tetragonal Nb5Se4 (I4/m) by r²SCAN => formation energy per atom -0.8 eV atom⁻¹